First-principles data

Formula  Symmetry  Case  Functional  Remark  Result
cubic BiRh2  Fm-3m, no. 225  (2 1 1) surface  DFT-r2SCAN  -  surface energy σ 0.50 J/m²
BaZrP2  P4/nmm  -  DFT-r2SCAN  -  enthalpy of formation -1.35 eV atom⁻¹
KZn15S15Cl  Pm  -  r2SCANh  -  theoretical band gap 3.20 eV
CaZn2Sb2  P-3m1  -  HSEsol  -  magnetic moment per atom 0.00 Bohr magnetons per atom
rhombohedral Al14Ga13Ge2As27  R3, no. 146  (0001) surface  DFT-r2SCAN  may be polar  surface energy σ 1.13 J/m²
cubic AlHfAu2  Fm-3m, no. 225  (3 3 1) surface  DFT-r2SCAN  perhaps lowered by a distortion  surface energy σ 1.28 J/m²
hexagonal TaNaSe2  P63/mmc, no. 194  -  r2SCAN+rVV10  -  magnetic moment per atom 0.00 Bohr magnetons per atom
tetragonal Al2PtRu3Zr2Ba  P4/nmm, no. 129  -  DFT-r2SCAN  -  volume per atom 19.7 Å³/atom
orthorhombic Pb2BaS3  Immm, no. 71  -  r2SCAN+rVV10  -  volume per atom 28.3 Å³/atom
Ba3SrTe2Se2  R-3m  (01-18) surface  the study of adsorption in HSE06+D4 (starting from r2SCAN+rVV10's structures)  -  sulfur adsorption energy E_ads at the HSE06-D4 level 0.12 eV
monoclinic BiSb3S6  P21/m, no. 11  -  r2SCAN+rVV10  -  bulk modulus K 34 GPa
orthorhombic Tc2Mo2NbTaTi  Pnma, no. 62  -  DFT-r2SCAN  -  G-modulus 120 GPa; Young's modulus 308 GPa
monoclinic Dy12Ge2Si10O41  C2/m, no. 12  -  DFT-r2SCAN  -  volume per atom 13.3 Å³/atom
triclinic AlCsAs2SeS4  P1, no. 1  (1 -2 0) surface  DFT-r2SCAN  may be polar  surface energy σ 0.36 J/m²
monoclinic Ti15AlO32  C2, no. 5  -  r2SCAN+U  the magnetic order is undecided  magnetic moment per atom 0.02 Bohr magnetons per atom
monoclinic BiPbBaSbO6  P21, no. 4  (0 0 1) surface, slab: large  the study of adsorption in HSE06 (starting from r2SCAN's structures)  at this coverage  H adsorption energy (HSE06) 0.24 eV